DFT results

Within GGA-PBEsol, the (010) Cd₃STe₂ surface (space group Imm2, no. 44) (thickness t = 13.3 Å) is found to have an electron affinity (EA) of 4.25 eV.